Computed values

[transition-state theory on r2SCAN+rVV10] amorphous SiO2 surface bearing 4.1 OH groups per nm², reaction O-H* + SiMe3(NEt2) → O-SiMe3* + HNEt2 (SiMe3(NEt2) = (diethylamino)trimethylsilane), cell footprint 1.45 nm², gas pressure set to 10 Pa (remark: this method missed its lab check on sticking probabilities; one patch of a glass that a learned potential made; the adsorbed and transition states count from slightly different forms of the surface; the reference surface relaxed to a lower form; the slab has a lower form): Arrhenius activation energy at 250 °C, relative to the adsorbed state = 0.49 eV, log10 of the prefactor of the reaction from the adsorbed state in s⁻¹ at 250 °C = 11.7, log10 of the surface reaction rate constant relative to the adsorbed state, k in s⁻¹, T = 250 °C = 6.9